Calculated properties

AgScTeS (I2<sub>1</sub>2<sub>1</sub>2<sub>1</sub>) by GGA-PBEsol => average volume per atom 27.4 A^3/atom
CdGa2S2Se2 (P1) by LC-ωPBE => average volume per atom 23.7 A^3/atom